Y₂AgGa₃ [P6₃/mmc, hexagonal]; DFT (r2SCAN); Y 4d PDOS at EF (states/eV/Y atom) 0.74; Ag 4d PDOS at EF (states/eV/Ag atom) 0.077; Ga 4s PDOS at EF (states/eV/Ga atom) 0.017; Ga 4p PDOS at EF (states/eV/Ga atom) 0.24
FeNi₃ [I4/mmm, tetragonal]; DFT (r2SCAN); Fe 3d PDOS at EF (states/eV/Fe atom) 0.33; Ni 3d PDOS at EF (states/eV/Ni atom) 1.07